Compound & Space group & Case & experimental value & Method & Remark & Result \\
\hline
rutile vanadium dioxide(001) slab & - & 4.2 Å film & - & DFT-HSE06 & doubtful: this k-mesh is coarse for a metal & electron affinity 4.62 eV \\
Al$_5$PAs$_3$Sb(010) slab & #44 & 8.2 Å film & - & DFT-PBE & - & ionization energy 4.97 eV \\
BiInSe$_3$ & - & Ga incorporated on the In sublattice (Ga$_{\mathrm{In}}$) in a sheet, under -0.8% of biaxial strain in its plane, 1 in 7 & - & DFT-r2SCAN & doubtful & ionization energy 6.27 eV \\
YInScAlO$_6$ & #146 & - & - & DFT-PBEsol & - & elastic constant C44 82.52 GPa; highest zone-centre vibration of the computed cell 666.3 cm⁻¹; energy of mixing from Y2ScAlO6 and In2ScAlO6 in the R3 structure 9.560 meV/atom; Poisson's ratio (Hill average) 0.293; longitudinal speed of sound in a polycrystal 7.114 km/s; transverse speed of sound in a polycrystal 3.849 km/s \\
bismuth antimonide(001) slab & #13 & 6.4 Å film & - & DFT-PBE & doubtful: it includes the strain energy of another functional's geometry & surface energy 0.25 J/m2 \\
Al2GaInN4 & Cm & (010) surface, 8.1-Å-thick slab & - & DFT-PBEsol & - & mean distance to the nearest neighbour 1.891 Å; distance between the film's outermost nuclei 6.842 Å; shortest distance between two atoms 1.801 Å \\
ordered Mg$_{0.25}$Zn$_{0.75}$O & #221 & - & - & DFT-PBEsol & - & density 6.108 g/cm³; mean distance to the nearest neighbour 2.130 Å; lattice constant a 4.260 Å; mean distance from Zn to its 6 nearest neighbours 2.130 Å; mean distance from Mg to its 6 nearest neighbours 2.130 Å \\
Si$_4$C$_3$Ge & #6 & - & - & DFT-PBEsol & - & density of states within about 0.4 eV of the Fermi level 0.130 states/eV per atom \\
MgIn$_5$ & #189 & - & - & PET-OMAD-S (machine-learned potential) & - & formation energy -0.02 eV/atom \\
Zr$_2$Pt$_3$S$_3$Se$_7$ & #156 & - & - & r2SCAN+D3(BJ) & - & density of states within about 0.4 eV of the Fermi level 0.110 states/eV per atom \\
ilmenite-type zinc metastannate & - & - & - & DFT-PBE & - & highest zone-centre vibration of the computed cell 583.7 cm⁻¹ \\
hafnium silicate & #65 & neutral Si vacancy defect (Vac$_{\mathrm{Si}}$), 24-atom cell & - & DFT-PBE & - & mean outward shift of the defect site's first shell of neighbours 0.338 Å; largest shift of a host atom 0.519 Å \\
Pt$_3$S$_4$Se$_2$ & #164 & Bi incorporated on the Pt sublattice (Bi$_{\mathrm{Pt}}$) (next to 3 S and 3 Se), 16.7% Bi & - & rVV10 & - & lattice constant a 3.714 Å; lattice constant c 15.71 Å; mean distance from the doped site to its 6 nearest neighbours 2.858 Å; change in volume per atom 3.960 % \\
ordered MoAs$_{0.5}$P$_{0.5}$ & #26 & - & - & PBE+rVV10L & - & density of states within about 0.2 eV of the Fermi level 0.589 states/eV per atom \\
ordered Ge$_{1.5}$Si$_{1.5}$N$_4$ & #6 & - & - & DFT-PBEsol & - & lattice constant a 7.852 Å; lattice constant b 3.009 Å; lattice constant c 7.879 Å; β of the conventional cell 119.8 ° \\
corundum-type gallium oxide(0001) slab & - & 4.5 Å film & - & PBE+D3(BJ) & doubtful: it includes the strain energy of another functional's geometry & surface energy 1.55 J/m2 \\
BaSrZrTiO$_6$ & #216 & - & - & DFT-PBE & - & static dielectric constant 333.6 \\
TiSn$_2$S$_6$ & #12 & two-dimensional (2D) nanosheet, 2 layers & - & PBE+D3(BJ) & - & mean electron effective mass 1.02 m_e \\
Mo$_4$Ag(010) slab & #69 & 6.6 Å film & - & DFT-PBE & - & calculated band gap 0.00 eV \\
HfSnO$_4$(100) slab & #65 & 6.8 Å film & - & DFT (LDA) & - & ionization energy 8.05 eV \\
cubic aluminum nitride(110) slab & #216 & 6.2 Å film & AlN (phase not stated): electron affinity = 1.9 eV (clean surface, approximate) & DFT-r2SCAN & - & electron affinity 2.97 eV \\
sodium yttrium sulfide & #166 & neutral Cu at an interstitial site (Cu$_{\mathrm{i}}$), 28-atom cell, from the pure elements & - & DFT-PBEsol & - & formation energy 1.84 eV \\
WMoSe2Te2 & P3m1 & As substituting for Se (next to 3 W), 25% As & - & DFT (LDA) & doubtful & net spin moment of the cell 0.464 μB; largest spin moment on one atom 0.185 μB \\
In6As4SbP & Cm & - & - & PET-OMat-S (machine-learned potential) & - & formation energy -0.20 eV/atom \\
YLuB$_4$C$_4$ & #83 & - & - & DFT-r2SCAN & - & volume 10.0 Å³/atom \\
Ta$_2$Nb$_2$TiC$_5$ & #8 & neutral C vacancy defect (Vac$_{\mathrm{C}}$) (site 4 of 5), 30-atom cell & - & DFT-PBE & - & mean outward shift of the defect site's first shell of neighbours 0.080 Å; largest shift of a host atom 0.086 Å \\
β-silicon nitride(0001) slab & #176 & 7.3 Å film & - & DFT-PBE & - & ionization energy 5.76 eV \\
niobium carbide & #139 & P incorporated on the C sublattice (P$_{\mathrm{C}}$), under +1.6% of biaxial strain in the (001) plane, 1 in 16 & - & DFT-PBEsol & - & lattice constant a 3.196 Å; lattice constant c 4.482 Å; mean distance from the doped site to its 6 nearest neighbours 2.423 Å; change in volume per atom 1.305 % \\
PtNi$_6$ & #12 & - & - & DFT-PBEsol & - & net magnetic moment 0.57 μB/atom \\
Cu$_5$NiO$_8$ & #166 & - & - & DFT-PBEsol & - & volume 9.8 Å³/atom \\
Fe$_7$Pd & #229 & - & - & DFT-PBE & - & lattice constant a 5.822 Å; density 8.371 g/cm³; mean distance to the nearest neighbour 2.521 Å; mean distance from Pd to its 8 nearest neighbours 2.521 Å \\
CdZnO2 & P-4m2 & - & - & DFT-PBE & - & lattice constant a 3.413 Å; lattice constant c 4.954 Å \\